DFT results

Within r2SCAN molecular dynamics, the C primary knock-on atom (PKA) in cubic carborundum in No. 216 (bonded to 4 Si, 184-atom cell at 0 K, kicked along [1 0.08 0.09], 55° from pointing at a bonded neighbour, on a line that passes 0.5 Å from the C atom 4.3 Å ahead) (remark: not checked against measurements; from the kinematics of one head-on collision with a free atom) is found to have a minimum incident H ion energy to transfer the threshold displacement energy (any surviving defect) of 75.6 eV, a minimum incident He ion energy to transfer the threshold displacement energy (any surviving defect) of 28.8 eV, a minimum incident B ion energy to transfer the threshold displacement energy (any surviving defect) of 21.7 eV, a minimum incident F ion energy to transfer the threshold displacement energy (any surviving defect) of 22.8 eV, a minimum incident Ar ion energy to transfer the threshold displacement energy (any surviving defect) of 30.4 eV and a minimum incident As ion energy to transfer the threshold displacement energy (any surviving defect) of 45.3 eV.